With r2SCAN, we obtain for C₇H₅BrS₂ (P2₁, No. 4) (remark: doubtful) an electron effective mass of 3.40 m_e.